Calculated properties

1. Ni2PdGa (space group P4/mmm): r²SCAN electrons per atom (filled shells, Ga 4p) 2.3, band centre from the Fermi level (filled shells, Ga 4p) -4.19 eV